Computed values

Calculations on the reaction [CH3O3S]* + HfCl4 → Cl* + [CH3O3S]HfCl3 at a full inhibitor layer of methanesulfonic acid (bound by MeSO3H + OH* → CH3SO3* + H2O; 3.4 per nm²) on amorphous SiO₂ with 4.1 OH per 100 Å² of surface (in-plane cell area 1.45 nm², pressure of the gas 10 Pa) with transition-state theory on rev-vdW-DF2//r2SCAN+rVV10 (remark: not checked against measurements; one patch of a glass that a learned potential made; the slab has a lower form; with estimated vibrations) yield a k_B T² d ln k/dT for the reaction from the adsorbed state at 250 °C of 1.32 eV, a log10 of the surface reaction rate constant relative to the adsorbed state, k in s⁻¹, T = 250 °C of 0.4, a log10 of the back-reaction rate constant in s⁻¹ at 250 °C of 4.4, a −k_B d ln k_des/d(1/T) of the gaseous product at 250 °C of 0.96 eV, a log10 k_des (k_des in s⁻¹) for the gaseous product at 250 °C of 11.1 and a base-10 logarithm of the reactive sticking coefficient, 250 °C of -9.1.

Calculations on the reaction [C4H12NSi]* + Mo(MeCp)(CO)2(NO) → [C4H12NSi]Mo(MeCp)(CO)(NO)* + CO (Mo(MeCp)(CO)2(NO) = dicarbonyl(methylcyclopentadienyl)(nitrosyl)molybdenum) at a full inhibitor layer of bis(dimethylamino)dimethylsilane (bound by SiMe2(NMe2)2 + H* → SiC4H12N* + C2H7N; 1.8 per nm²) on amorphous Al₂O₃ with 7.2 OH per 100 Å² of surface (in-plane cell area 1.11 nm², pressure of the gas 10 Pa) with transition-state theory on ωB97M-V//r2SCAN+rVV10 (remark: not checked against measurements; an unconfirmed saddle; one patch of a glass that a learned potential made; the slab has a lower form; with estimated vibrations) yield a k_B T² d ln k/dT for the reaction from the adsorbed state at 250 °C of 1.87 eV, a log10 of the surface reaction rate constant relative to the adsorbed state, k in s⁻¹, T = 250 °C of -6.7, a log10 of the back-reaction rate constant in s⁻¹ at 250 °C of 2.1 and a base-10 logarithm of the reactive sticking coefficient, 250 °C of -18.8.

With transition-state theory on optB88-vdW//r2SCAN+rVV10, we obtain for the reaction [C3H6Cl2Si]H* + RuO4 → [C3H6Cl2Si]ORuO2(OH)* at a full inhibitor layer of trichloro(propyl)silane (bound by Si(nPr)Cl3 + H* → SiC3H7Cl2* + HCl; 2.6 per nm²) on a-Si₃N₄ with 4.3 NH₂/nm² and 4.3 NH/nm² (in-plane cell area 1.16 nm², pressure of the gas 10 Pa) (remark: not checked against measurements; its edge-sharing tetrahedra may be unusually reactive; one patch of a glass that a learned potential made; the slab has a lower form; with estimated vibrations) a k_B T² d ln k/dT for the reaction from the adsorbed state at 250 °C of 1.08 eV, a log10 of the surface reaction rate constant relative to the adsorbed state, k in s⁻¹, T = 250 °C of 1.8, a log10 of the back-reaction rate constant in s⁻¹ at 250 °C of -0.5 and a base-10 logarithm of the reactive sticking coefficient, 250 °C of -9.7.

Calculations on the reaction Ru(tmm)(CO)3 → Ru(tmm)(CO)2* + CO* (Ru(tmm)(CO)3 = tricarbonyl(trimethylenemethane)ruthenium) at a full inhibitor layer of 1,2,4-triazole (bound by triazole → C2H3N3*; 3.8 per nm²) on bare Ru(0001) (1.57 nm² cell, gas at 10 Pa) with transition-state theory on rev-vdW-DF2//r2SCAN+rVV10 (remark: not checked against measurements; an unconfirmed saddle; the inhibitors move aside, over an unknown barrier; with estimated vibrations) yield a k_B T² d ln k/dT for the reaction from the adsorbed state at 250 °C of 0.94 eV, a log10 of the surface reaction rate constant relative to the adsorbed state, k in s⁻¹, T = 250 °C of 3.4, a log10 of the back-reaction rate constant in s⁻¹ at 250 °C of -0.2 and a base-10 logarithm of the per-site forward rate in s⁻¹ at 250 °C, assuming no reverse reaction of -5.6.